Q: What does r²SCAN+rVV10 give for orthorhombic scandium(III) chromate (space group Fmm2, no. 42)?
A: The theoretical band gap E_g is 1.82 eV.

Task: estimate the r²SCAN+rVV10 result for trigonal I2Mg2SnTe2 (space group P-3m1, no. 164).
Answer: ρ 5.06 g/cm³ and energy of cohesion 3.00 eV atom⁻¹

Q: What does DFT (r2SCAN) give for monoclinic AgCTi2 (space group P2_1/m, no. 11)?
A: The ρ is 6.39 g/cm³, the energy relative to the most stable decomposition products is 29 meV per atom, the energy of cohesion is 5.51 eV atom⁻¹ and the DOS at the Fermi level is 0.58 per eV per atom.

Q: What does r²SCAN+rVV10 give for the triclinic GeHg10S8Se4Tc (211) surface (space group P1, no. 1)?
A: The surface energy γ is 0.32 J/m².

Q: What does DFT (r2SCAN) give for the monoclinic HfO8Th3 (41-1) surface (space group P2_1/c, no. 14)?
A: The ionization potential is 6.11 eV.

Task: estimate the DFT (r2SCAN) result for hexagonal TiU2 (space group P6/mmm, no. 191).
Answer: magnetic moment 0.00 μB per atom

Task: estimate the r²SCAN+rVV10 result for orthorhombic CaO4Rb2Sn (space group Pbcn, no. 60).
Answer: ρ 5.20 g/cm³, energy relative to the most stable decomposition products 11 meV per atom and energy of cohesion 4.50 eV atom⁻¹

Task: estimate the DFT (r2SCAN) result for tetragonal LuN4Pa3 (space group P4/nmm, no. 129).
Answer: ρ 13.04 g/cm³, energy relative to the most stable decomposition products 16 meV per atom, energy of cohesion 7.17 eV atom⁻¹ and DOS at the Fermi level 0.48 per eV per atom

Q: What does DFT (r2SCAN) give for the hexagonal iron monostannide (0001) surface?
A: The surface energy γ is 1.02 J/m².

Q: What does DFT (r2SCAN) give for orthorhombic CaNiSi2 (space group Cmcm, no. 63)?
A: The modulus of rigidity is 59 GPa and the E is 148 GPa.

Task: estimate the DFT (r2SCAN) result for Ti3Ta4Ni19Te2 (space group P-4m2).
Answer: magnetic moment 0.00 μB per atom

Q: What does r²SCAN+rVV10 give for CsGaTe2 (space group C2/c)?
A: The V/N is 39.6 Å³ per atom.

Task: estimate the DFT (r2SCAN) result for monoclinic Fe2Pt5 (space group C2/c, no. 15).
Answer: compression modulus 231 GPa

Q: What does r²SCAN+rVV10 give for Cd3SnTe5 (space group P1)?
A: The magnetic moment is 0.00 μB per atom.

Q: What does band alignment in G0W0 (on r²SCAN's bands) give for the tetragonal F4Ge7Se12 (001) surface (space group P-4, no. 81)?
A: The E_vac − E_VBM (G0W0, lowest-energy surface) is 8.35 eV and the G0W0 electron affinity is 5.25 eV.

Task: estimate the DFT (r2SCAN) result for monoclinic Au6N5Ta12 (space group C2/m, no. 12).
Answer: ρ 16.61 g/cm³, energy relative to the most stable decomposition products 41 meV per atom, energy of cohesion 6.75 eV atom⁻¹ and DOS at the Fermi level 0.43 per eV per atom